Calculated properties

[DFT-HSE06] polar orthorhombic (Pca21) Hf0.5Zr0.5O2 with Zn on 3.12% of the cation sites and W on 3.12% of the cation sites, stress-free, one quasi-random Hf15Zr15ZnWO64 cell, single domain, axis 1 the long one and 3 along the polarization as counted from fluorite (remark: not checked against measurements): piezoelectric tensor component d33 = -1.8 pm/V, piezoelectric tensor component d31 = -7.7 pm/V, piezoelectric tensor component d32 = -1.7 pm/V, piezoelectric tensor component d15 = -5.5 pm/V, piezoelectric tensor component d24 = 5.9 pm/V, thin-film piezoelectric coefficient d33,f along c, substrate-clamped = -4.04 pm/V
[DFT-r2SCAN] polar Pca2₁ Hf0.25Zr0.75O2 containing Sr on 6.25% of cation sites together with compensating O-site vacancies on 3.12% of O sites, zero stress, single Zr23Hf7Sr2O62 SQS, single domain, axis 1 ∥ long axis, axis 3 ∥ P (fluorite reference) (remark: not checked against measurements): piezoelectric tensor component d33 = -1.9 pm/V, piezoelectric tensor component d31 = -2.2 pm/V, piezoelectric tensor component d32 = -4.4 pm/V, piezoelectric tensor component d15 = -6.2 pm/V, piezoelectric tensor component d24 = 6.3 pm/V, thin-film piezoelectric coefficient d33,f along c, substrate-clamped = -3.98 pm/V
[r²SCAN+rVV10] polar orthorhombic (Pca21) Hf0.5Zr0.5O2 with Al on 3.12% of the cation sites and P on 3.12% of the cation sites, stress-free, one quasi-random Hf15Zr15AlPO64 cell, single domain, axis 1 the long one and 3 along the polarization as counted from fluorite (remark: not checked against measurements; uncertain, as one strain is very soft): piezoelectric tensor component d33 = -2.0 pm/V, piezoelectric tensor component d31 = -4.0 pm/V, piezoelectric tensor component d32 = -2.1 pm/V, piezoelectric tensor component d15 = -4.4 pm/V, piezoelectric tensor component d24 = 7.5 pm/V
[DFT-HSE06] polar orthorhombic (Pca21) Hf0.25Zr0.75O2 with Ti on 6.25% of the cation sites, stress-free, one quasi-random Zr23Hf7Ti2O64 cell, single domain, axis 1 the long one and 3 along the polarization as counted from fluorite (remark: not checked against measurements): piezoelectric tensor component d33 = -2.2 pm/V, piezoelectric tensor component d31 = -9.3 pm/V, piezoelectric tensor component d32 = -2.5 pm/V, piezoelectric tensor component d15 = -8.0 pm/V, piezoelectric tensor component d24 = 6.6 pm/V, thin-film piezoelectric coefficient d33,f along c, substrate-clamped = -4.55 pm/V
[DFT (LDA)] Ca-doped wurtzite ZnS with Ca on 4.17% of cation sites, zero stress, one Zn46Ca2S48 special quasirandom structure (SQS), single-domain (remark: not checked against measurements): piezoelectric tensor component d33 = 3.9 pm/V, piezoelectric tensor component d31 = -2.1 pm/V, piezoelectric tensor component d15 = -4.7 pm/V, thin-film piezoelectric coefficient d33,f along c, substrate-clamped = 2.24 pm/V
[DFT-PBEsol] polar orthorhombic (Pca21) HfO2 with Al on 12.5% of the cation sites and W on 6.25% of the cation sites, stress-free, one quasi-random Hf26Al4W2O64 cell, single domain, axis 1 the long one and 3 along the polarization as counted from fluorite (remark: not checked against measurements): piezoelectric tensor component d33 = -3.4 pm/V, piezoelectric tensor component d31 = -14.8 pm/V, piezoelectric tensor component d32 = -2.9 pm/V, piezoelectric tensor component d15 = -14.7 pm/V, piezoelectric tensor component d24 = 7.7 pm/V, thin-film piezoelectric coefficient d33,f along c, substrate-clamped = -6.20 pm/V
[DFT-PBEsol] Pca2₁ HfO2 with La on 6.25% and W on 3.12% of the cation sites, zero stress, single Hf29La2WO64 SQS, single domain, axis 1 ∥ long axis, axis 3 ∥ P (fluorite reference) (remark: not checked against measurements): piezoelectric tensor component d33 = -2.4 pm/V, piezoelectric tensor component d31 = -4.2 pm/V, piezoelectric tensor component d32 = -1.6 pm/V, piezoelectric tensor component d15 = -3.1 pm/V, piezoelectric tensor component d24 = 7.8 pm/V, thin-film piezoelectric coefficient d33,f along c, substrate-clamped = -4.23 pm/V
[DFT-PBEsol] Pca2₁ HfO2 with Mg on 6.25% and Mo on 6.25% of the cation sites, zero stress, single Hf28Mg2Mo2O64 SQS, single domain, axis 1 ∥ long axis, axis 3 ∥ P (fluorite reference) (remark: not checked against measurements): piezoelectric tensor component d33 = -2.1 pm/V, piezoelectric tensor component d31 = -5.4 pm/V, piezoelectric tensor component d32 = -1.7 pm/V, piezoelectric tensor component d15 = -4.1 pm/V, piezoelectric tensor component d24 = 8.8 pm/V, thin-film piezoelectric coefficient d33,f along c, substrate-clamped = -4.01 pm/V
[DFT-HSE06] polar Pca2₁ phase of ZrO2 with 6.25 cat.% Al and Cl on 3.12% of anion sites, zero stress, single Zr30Al2O62Cl2 SQS, single domain, axis 1 ∥ long axis, axis 3 ∥ P (fluorite reference) (remark: not checked against measurements; uncertain, as one strain is very soft): piezoelectric tensor component d33 = -2.7 pm/V, piezoelectric tensor component d31 = -12.3 pm/V, piezoelectric tensor component d32 = -2.5 pm/V, piezoelectric tensor component d15 = -13.3 pm/V, piezoelectric tensor component d24 = 4.0 pm/V
[DFT-HSE06] cation-deficient wurtzite ZnO with 2.08% of cation sites vacant to compensate Y on 4.17% of cation sites, zero stress, one Zn45Y2O48 special quasirandom structure (SQS), single-domain (remark: the same calculation in r2SCAN+rVV10 missed its lab check): piezoelectric tensor component d33 = 10.8 pm/V, piezoelectric tensor component d31 = -4.9 pm/V, piezoelectric tensor component d15 = -9.4 pm/V, thin-film piezoelectric coefficient d33,f along c, substrate-clamped = 6.22 pm/V
[DFT-r2SCAN] cation-deficient wurtzite Zn0.67Mg0.33O with 2.08% of cation sites vacant to compensate In on 4.17% of cation sites, zero stress, one Zn29Mg16In2O48 special quasirandom structure (SQS), single-domain (remark: the same calculation in r2SCAN+rVV10 missed its lab check; functionals disagree widely): piezoelectric tensor component d33 = 22.9 pm/V, thin-film piezoelectric coefficient d33,f along c, substrate-clamped = 11.73 pm/V
[DFT (LDA)] polar orthorhombic (Pca21) Hf0.25Zr0.75O2 with Si on 3.12% of the cation sites, zero stress, single Zr24Hf7SiO64 SQS, single domain, axis 1 ∥ long axis, axis 3 ∥ P (fluorite reference) (remark: not checked against measurements): piezoelectric tensor component d33 = -3.2 pm/V, piezoelectric tensor component d31 = -2.0 pm/V, piezoelectric tensor component d32 = -2.6 pm/V, piezoelectric tensor component d15 = -3.2 pm/V, piezoelectric tensor component d24 = 10.9 pm/V, thin-film piezoelectric coefficient d33,f along c, substrate-clamped = -4.67 pm/V
[DFT-PBEsol] polar Pca2₁ Hf0.75Zr0.25O2 containing Gd on 6.25% of cation sites together with compensating O-site vacancies on 1.56% of O sites, zero stress, single Hf23Zr7Gd2O63 SQS, single domain, axis 1 ∥ long axis, axis 3 ∥ P (fluorite reference) (remark: not checked against measurements): piezoelectric tensor component d33 = -2.3 pm/V, piezoelectric tensor component d31 = -1.9 pm/V, piezoelectric tensor component d32 = -2.4 pm/V, piezoelectric tensor component d15 = -2.4 pm/V, piezoelectric tensor component d24 = 8.2 pm/V, thin-film piezoelectric coefficient d33,f along c, substrate-clamped = -3.72 pm/V
[DFT-r2SCAN] polar o-phase ZrO2 (Pca21, No. 29) with anion-site fractions of 1.56% N and 1.56% H, σ = 0, Zr32O62NH simulation cell, monodomain, direction 1 = longest axis, direction 3 = +P defined from the fluorite structure (remark: not checked against measurements): piezoelectric tensor component d33 = -1.3 pm/V, piezoelectric tensor component d31 = -3.5 pm/V, piezoelectric tensor component d32 = -3.0 pm/V, piezoelectric tensor component d15 = -3.4 pm/V, piezoelectric tensor component d24 = 8.2 pm/V, thin-film piezoelectric coefficient d33,f along c, substrate-clamped = -3.30 pm/V
[DFT-HSE06] polar orthorhombic (Pca21) Hf0.5Zr0.5O2 with Ta on 12.5% of the cation sites and N on 6.25% of the anion sites, stress-free, one quasi-random Hf14Zr14Ta4O60N4 cell, single domain, axis 1 the long one and 3 along the polarization as counted from fluorite (remark: not checked against measurements): piezoelectric tensor component d33 = -0.9 pm/V, piezoelectric tensor component d31 = -5.2 pm/V, piezoelectric tensor component d32 = -2.0 pm/V, piezoelectric tensor component d15 = -4.8 pm/V, piezoelectric tensor component d24 = 6.8 pm/V, thin-film piezoelectric coefficient d33,f along c, substrate-clamped = -2.87 pm/V
[DFT-PBEsol] polar Pca2₁ phase of HfO2 with 6.25 cat.% La and H on 3.12% of anion sites, zero stress, single Hf30La2O62H2 SQS, single domain, axis 1 ∥ long axis, axis 3 ∥ P (fluorite reference) (remark: not checked against measurements): piezoelectric tensor component d33 = -2.3 pm/V, piezoelectric tensor component d31 = -3.0 pm/V, piezoelectric tensor component d32 = -1.7 pm/V, piezoelectric tensor component d15 = -3.0 pm/V, piezoelectric tensor component d24 = 6.7 pm/V, thin-film piezoelectric coefficient d33,f along c, substrate-clamped = -3.86 pm/V
[DFT-HSE06] polar orthorhombic (Pca21) HfO2 with La on 3.12% of the cation sites and P on 3.12% of the cation sites, stress-free, one quasi-random Hf30LaPO64 cell, single domain, axis 1 the long one and 3 along the polarization as counted from fluorite (remark: not checked against measurements): piezoelectric tensor component d33 = -1.1 pm/V, piezoelectric tensor component d31 = -5.7 pm/V, piezoelectric tensor component d32 = -1.7 pm/V, piezoelectric tensor component d15 = -3.7 pm/V, piezoelectric tensor component d24 = 5.8 pm/V, thin-film piezoelectric coefficient d33,f along c, substrate-clamped = -3.27 pm/V
[DFT-HSE06] polar orthorhombic (Pca21) ZrO2 with Al on 6.25% of the cation sites and H on 3.12% of the anion sites, stress-free, one quasi-random Zr30Al2O62H2 cell, single domain, axis 1 the long one and 3 along the polarization as counted from fluorite (remark: not checked against measurements): piezoelectric tensor component d33 = -2.7 pm/V, piezoelectric tensor component d31 = -4.1 pm/V, piezoelectric tensor component d32 = -2.1 pm/V, piezoelectric tensor component d15 = -4.7 pm/V, piezoelectric tensor component d24 = 7.8 pm/V, thin-film piezoelectric coefficient d33,f along c, substrate-clamped = -4.52 pm/V
[DFT-r2SCAN] polar orthorhombic (Pca21) HfO2 with Sr on 6.25% of the cation sites and Mo on 6.25% of the cation sites, stress-free, one quasi-random Hf28Sr2Mo2O64 cell, single domain, axis 1 the long one and 3 along the polarization as counted from fluorite (remark: not checked against measurements; uncertain, as one strain is very soft): piezoelectric tensor component d33 = -2.5 pm/V, piezoelectric tensor component d31 = -11.2 pm/V, piezoelectric tensor component d32 = -1.8 pm/V, piezoelectric tensor component d15 = -5.9 pm/V, piezoelectric tensor component d24 = 7.9 pm/V
[DFT-HSE06] Pca2₁ HfO2 with Sr on 3.12% and Nb on 6.25% of the cation sites, zero stress, single Hf29Nb2SrO64 SQS, single domain, axis 1 ∥ long axis, axis 3 ∥ P (fluorite reference) (remark: not checked against measurements): piezoelectric tensor component d33 = -1.5 pm/V, piezoelectric tensor component d31 = -5.4 pm/V, piezoelectric tensor component d32 = -1.5 pm/V, piezoelectric tensor component d15 = -3.6 pm/V, piezoelectric tensor component d24 = 6.7 pm/V, thin-film piezoelectric coefficient d33,f along c, substrate-clamped = -3.37 pm/V
[DFT-PBEsol] Pca2₁ HfO2 with Y on 12.5% and W on 6.25% of the cation sites, zero stress, single Hf26Y4W2O64 SQS, single domain, axis 1 ∥ long axis, axis 3 ∥ P (fluorite reference) (remark: not checked against measurements): piezoelectric tensor component d33 = -2.5 pm/V, piezoelectric tensor component d31 = -4.7 pm/V, piezoelectric tensor component d32 = -1.9 pm/V, piezoelectric tensor component d15 = -3.7 pm/V, piezoelectric tensor component d24 = 7.6 pm/V, thin-film piezoelectric coefficient d33,f along c, substrate-clamped = -4.45 pm/V
[DFT-r2SCAN] polar orthorhombic (Pca21) HfO2 with Ho on 12.5% of the cation sites and compensating vacancies on 3.12% of the O sites, stress-free, one quasi-random Hf28Ho4O62 cell, single domain, axis 1 the long one and 3 along the polarization as counted from fluorite (remark: not checked against measurements): piezoelectric tensor component d33 = -0.8 pm/V, piezoelectric tensor component d31 = -0.1 pm/V, piezoelectric tensor component d32 = -2.4 pm/V, piezoelectric tensor component d15 = 1.6 pm/V, piezoelectric tensor component d24 = 8.0 pm/V, thin-film piezoelectric coefficient d33,f along c, substrate-clamped = -1.63 pm/V
[DFT-r2SCAN] Pca2₁ HfO2 with Mg on 6.25% and Nb on 12.5% of the cation sites, zero stress, single Hf26Nb4Mg2O64 SQS, single domain, axis 1 ∥ long axis, axis 3 ∥ P (fluorite reference) (remark: not checked against measurements): piezoelectric tensor component d33 = -1.5 pm/V, piezoelectric tensor component d31 = -7.2 pm/V, piezoelectric tensor component d32 = -1.8 pm/V, piezoelectric tensor component d15 = -4.8 pm/V, piezoelectric tensor component d24 = 7.3 pm/V, thin-film piezoelectric coefficient d33,f along c, substrate-clamped = -3.67 pm/V
[DFT-r2SCAN] ferroelectric orthorhombic Hf0.5Zr0.5O2 (space group Pca21) with 6.25% of the anion sites occupied by Se, zero stress, single Hf16Zr16O60Se4 SQS, single domain, axis 1 ∥ long axis, axis 3 ∥ P (fluorite reference) (remark: not checked against measurements): piezoelectric tensor component d33 = 1.4 pm/V, piezoelectric tensor component d31 = -1.1 pm/V, piezoelectric tensor component d32 = -9.0 pm/V, piezoelectric tensor component d15 = -5.4 pm/V, piezoelectric tensor component d24 = 13.1 pm/V, thin-film piezoelectric coefficient d33,f along c, substrate-clamped = -2.65 pm/V